amorphous InGaZnO4, O atom (bonded to 2 In and 1 Ga; 3.08 Å from the defect) at interstitial H (charge +1; as a hydroxyl; nearest metals Zn at 2.5 Å, In at 2.6 Å, Ga at 3.0 Å, In at 3.0 Å and In at 3.2 Å) by DFT-r2SCAN (remark: such values missed their lab check; a learned potential made the glass; includes a lasting rearrangement of the glass) → quadrupole coupling C_Q of ¹⁷O 4.50 MHz, field-gradient asymmetry η 0.85